AuNaS₃ (space group C2/c, no. 15) by HSE06 hybrid DFT → average distance from the Na site to its 5 nearest neighbors 2.963 Å
NaO (space group C2/m) by r2SCAN meta-GGA → average distance from the Na site to its 5 nearest neighbors 2.321 Å
NaPbCl3 (space group Pm) by r2SCAN meta-GGA → average distance from the Na site to its 5 nearest neighbors 2.769 Å
AsH₂Na (space group Cm, no. 8) by DFT (PBEsol) → average distance from the Na site to its 5 nearest neighbors 2.699 Å